Simulation summary

formula & space group & case & theory & remark & result \\
\hline
CaF2 & Fm-3m & La on Ca's site next to La on Ca's site, in its lowest form at each charge & r2SCAN meta-GGA & the supercell may bias an open shell's anisotropy; not checked against measurements & lowest eigenvalue of the elastic dipole tensor in charge state +1, with the Fermi level at the VBM (positive for lattice expansion) 10.4 eV; intermediate principal value of the elastic dipole tensor (positive = expansive) for charge state +1, Fermi level at the VBM 12.4 eV; P1 in the +1 charge state for EF = Ev (elastic dipole principal values ordered P1 ≥ P2 ≥ P3, positive for dilatation of the crystal) 14.3 eV \\
loss of SiH3 from adsorbed Si3H8, giving SiH3SiH2* and SiH3*, on Si-terminated NiSi2(111) already carrying 1.7 PF3 per nm² & - & surface cell area 1.15 nm² & rev-vdW-DF2 & this method missed its lab check on clean surfaces' barriers; an adsorbed state may be short-lived; only an estimate, as no saddle converged & reverse activation barrier from the separately adsorbed products 1.93 eV \\
V_O–H complex near the a-Al2O3/β-Ga2O3(-201) interface & - & 6.0 Å inside β-phase Ga2O3 from interface #1 & r2SCAN meta-GGA & one site in one model; the passivant doesn't stay bonded at the defect; its depth differs with its charge; not checked against measurements & binding energy (positive if bound) relative to interstitial H 4.3 Å into the β-Ga2O3 (Fermi level at the VBM of β-Ga2O3) -0.34 eV; binding energy (positive if bound) relative to interstitial H 4.3 Å into the β-Ga2O3 (Fermi level at mid-gap of β-Ga2O3) -0.34 eV \\
(2×1) Si(001) with H termination everywhere else & - & band of the antisymmetric Si-C stretch of C bonded to four Si (mixed with the rock of SiH3 bonded to C; the higher in wavenumber of 2 such; 2 modes per cell) at the reacting site after the step Si2H6(g) → SiH3* + SiH3* (at the two atoms of one dimer (bare Si and bare C)), cell area 2.4 nm² & rev-vdW-DF2 & not checked against measurements; the product may have lower forms & per-cell infrared absorption intensity for light polarized normal to the surface 7.5 km/mol \\
cubic aluminum arsenide & - & complex of a missing Al atom and Si substituting for Al, lowest formation energy configuration for each q & HSE06 hybrid DFT & not checked against measurements & relaxation volume of the defect with charge -2, electron chemical potential at the VBM -16.0 Å³; V_rel (q = -2, EF = CBM) -9.2 Å³; (dE_f/dε_∥)_min over orientations, (001) biaxial strain, tension positive, q = -2, EF = E_VBM 67 meV/%; largest (most positive) strain derivative of the formation energy among defect orientations, (001) biaxial tension, charge state -2, Fermi level at the valence band maximum 86 meV/%; strain derivative of the defect formation energy for uniaxial stress along [110] (tensile strain positive), charge state -2, EF at the VBM, minimum over defect orientations 28 meV/%; strain coefficient of the formation energy (tension positive) for uniaxial loading along [110] with free lateral relaxation, most positive over orientations, charge -2, Fermi level at EV 43 meV/% \\
the reaction N(CH3)2* → CH3NCH2* + H* on Si-terminated NbSi2(10-12) precovered with 13.7 Si per nm² & - & 1.53 nm² cell & r2SCAN+rVV10//rev-vdW-DF2 & the same calculation in rev-vdW-DF2 missed its lab check on clean surfaces' barriers; the surface itself rearranges; the layer rearranges into a lower form than its reference; the layer has a lower arrangement that the search missed & reverse activation barrier from the separately adsorbed products 1.39 eV \\
iridium monosilicide & Pnma, no. 62 & missing Ir atom & r2SCAN + transition-state theory with r2SCAN vibrations & this method missed its lab check on diffusion in compounds; the perfect crystal would probably distort at 0 K; a lower path may exist; the crystal distorts easily, so it may depend on the cell; an unusually small prefactor, for which the harmonic approximation is untested & lg D of the migrating defect in the [010] direction (b axis), D in cm² s⁻¹, 300 °C -28.9 \\
a-InZnO (In:Zn = 1:5) & - & Zn atom (bonded to 4 O; 3.84 Å from the defect) at an O vacancy (charge 0; the missing O was bonded to 4 Zn; nearest metals Zn at 1.7 Å, Zn at 1.7 Å, Zn at 1.8 Å, Zn at 2.4 Å and Zn at 3.2 Å) & LAK on r2SCAN geometries & such values missed their lab check; a learned potential made the glass & nuclear quadrupole coupling constant C_Q of ⁶⁷Zn -24.5 MHz \\
layered hexagonal (held flat) AlN with Mg on 6.25% of the cation sites and compensating vacancies on 2.08% of the N sites & - & stress-free, one quasi-random Al45Mg3N47 cell & HSE06 on r2SCAN+rVV10 geometries & this method missed its lab check & theoretical bandgap energy (counting any defect levels) 2.04 eV \\
wurtzite gallium nitride & - & complex of Mn substituting for Ga and Ca substituting for Ga, total spin moment of 4 μB in the -1 charge state and 5 μB in the -2 charge state & DD-r2SCAN & the pair isn't bound at some charges; such values missed their lab check & Eem^vert (e⁻ capture, initial q = -1) 0.34 eV; vertical photoionization energy for electron emission from charge state -2 1.80 eV; Eem for hole capture at q = -2 (vertical, if radiative) 1.89 eV; E_abs for hole photoemission to the valence band from q = -1 (vertical) 3.35 eV \\
surface reaction CH3CH2I(ads) → C2H5(ads) + I(ads) on Rh(111) precovered with 1.9 ethylcyclopentadienyl groups per nm² & - & surface cell area 1.57 nm² & harmonic transition-state theory on RPBE//rev-vdW-DF2 & any barrier to entering the layer is left out & log10 γ (reaction probability per gas-phase collision with the surface, no blocking by the layer, 300 °C) -5.2 \\
Ge(111):H with one H bonded to each outermost Ge & - & reaction Ge-H* + WF6 → Ge-WF5* + HF (ligand exchange on a hydrogen-ended surface), 1.25 nm² surface cell & HSE06-D3(BJ)//r2SCAN+rVV10 & not checked against measurements; its electronic state is in doubt & adsorption energy before reaction, E(adsorbed) − E(separated) -0.30 eV \\
the reaction cyclo[CH2CH2CH2CHCH]* → cyclo[CH2CH2CHCHCH]* + H* on Mo/N-terminated β-Mo2N(001) & - & - & RPBE//rev-vdW-DF2 & not checked against measurements & energy of reaction with all species adsorbed separately -0.09 eV \\
polar-oriented GaN with Si3N4 overlayers & - & N atom (bonded to 4 Ga at 1.94 to 1.99 Å; 3.1 Å from the defect's centre; 6.0 Å into the GaN from the interface at the N face (000-1) of GaN) at an N vacancy (charge 0; spin moment 1 μB; 6.0 Å into the GaN from the interface at the N face (000-1) of GaN) in a stack & PBEsol ΔSCF on HSE06 geometries & atoms' shifts narrowly missed their lab check; one small model of the interface; the mean of any spin-split line & EB(N 1s) − ⟨EB⟩(N 1s inside defect-free GaN) -0.01 eV \\
GaAl3P4 & P-43m, no. 215 & Sn substituting for Ga, chemically ordered alloy & r2SCAN with HSE06 band edges & this method missed its lab check & highest stable charge q 1 e; q_min (lowest stable charge state) 0.00 e \\
Ru at the coincidence interface of Rh(111) with N-terminated WC-type TaN(0001) & - & one solute atom per 1.00 nm², matched at 16:13 surface cells, rotated by 13.9°, TaN strained by 1.5% and 1.5% & DFT (PBEsol) & not checked against measurements; an idealized interface, with no sites tried inside the TaN & energy change on moving the solute from a substitutional site in bulk Rh to the most stable segregation site -0.10 eV \\